Calculated properties

compound & case & theory & result \\
\hline
reactant complex of the gas-phase protolysis Sc(Me-amd)Cp2 + HCl → ScCp2Cl + HMe-amd & singlet; HMe-amd: N,N'-dimethylacetamidine, Me-amd: N,N'-dimethylacetamidinate & ωB97X-D3(BJ) & d(Sc–N) for the bond broken by the reaction 2.20 angstrom; Mayer bond order of the reaction's scissile Sc–N bond 1.00; d(H–Cl) for the bond broken by the reaction 1.36 angstrom; Mayer bond order of the reaction's scissile H–Cl bond 0.83; Sc–Cl distance (bond formed in the reaction) 4.44 angstrom; MBO of the Sc–Cl bond that forms in the reaction 0.03 \\
transition state of the gas-phase silylation Sc(Me-amd)3 + SiH4 → Sc(Me-amd)2(SiH3) + HMe-amd & singlet path; HMe-amd: N,N'-dimethylacetamidine, Me-amd: N,N'-dimethylacetamidinate & ωB97X-D3(BJ) & d(Sc–N) of the breaking bond 2.21 angstrom; bond order (Mayer) of the Sc–N bond undergoing cleavage 0.69; d(H–Si) of the breaking bond 1.83 angstrom; bond order (Mayer) of the H–Si bond undergoing cleavage 0.56; r_Sc–Si (forming bond) 3.01 angstrom; BO_Mayer(Sc–Si) of the forming bond 0.33 \\
the product complex of the gas-phase protolysis Sc(N(CH3)2)3 + CH3OH → Sc(N(CH3)2)2(CH3O) + HN(CH3)2 & singlet & ωB97X-D3(BJ) & d(Sc–N) for the bond broken by the reaction 2.29 angstrom; Mayer bond order of the reaction's scissile Sc–N bond 0.33; d(H–O) for the bond broken by the reaction 3.30 angstrom; Mayer bond order of the reaction's scissile H–O bond 0.00; Sc–O distance (bond formed in the reaction) 1.90 angstrom; MBO of the Sc–O bond that forms in the reaction 0.80 \\